First-principles data

| compound | space group | case | functional | remark | result |
|---|---|---|---|---|---|
| ordered Hf0.5Zr0.5O2 | P-1 | Cr substituting for Hf, alloy with an ordered atomic arrangement | DD-RSH-CAM | - | dNN(Cr–O) at q = -2 1.99 Å; Cr dopant offset from the lattice site at q = -2 0.50 Å |
| tetragonal perovskite BaTiO3 | - | interstitial Cr atom | r²SCAN | the perfect host is probably unstable at 0 K | dNN(Cr–O) at q = +6 1.62 Å; dNN(Cr–O) at q = +5 1.72 Å; dNN(Cr–O) at q = +4 1.79 Å; dNN(Cr–O) at q = +3 1.85 Å; dNN(Cr–O) at q = +2 1.94 Å |
| m-ZrO2 | - | interstitial Cr atom | r²SCAN | this charge state isn't settled | dNN(Cr–O) at q = -1 2.01 Å |
| rutile TiO2 | P42/mnm | Cr substituting for Ti | HSE06 | - | dNN(Cr–O) at q = -1 1.98 Å; Cr dopant offset from the lattice site at q = -1 0.00 Å; dNN(Cr–O) at q = -2 1.98 Å; Cr dopant offset from the lattice site at q = -2 0.00 Å |
| hexagonal La2O3 | P-3m1 | Cr substituting for La | HSE06 | - | dNN(Cr–O) at q = 0 1.86 Å; Cr dopant offset from the lattice site at q = 0 0.70 Å; dNN(Cr–O) at q = -1 1.99 Å; Cr dopant offset from the lattice site at q = -1 0.96 Å; dNN(Cr–O) at q = -3 1.99 Å; Cr dopant offset from the lattice site at q = -3 1.02 Å |
| cubic SrTiO3 | Pm-3m | Cr on Ti's site | HSE06 | - | dNN(Cr–O) at q = -1 1.98 Å; Cr dopant offset from the lattice site at q = -1 0.00 Å |
| alpha-quartz GeO2 | P3121 | Cr substituting for Ge | r²SCAN | - | dNN(Cr–O) at q = +2 1.65 Å; Cr dopant offset from the lattice site at q = +2 0.05 Å; dNN(Cr–O) at q = 0 1.76 Å; Cr dopant offset from the lattice site at q = 0 0.01 Å; dNN(Cr–O) at q = -1 1.85 Å; Cr dopant offset from the lattice site at q = -1 0.17 Å |
| α-Ga2O3 | R-3c | interstitial Cr atom | HSE06 | this charge state isn't settled | dNN(Cr–O) at q = +4 1.77 Å; dNN(Cr–O) at q = +3 1.95 Å; dNN(Cr–O) at q = +2 2.02 Å |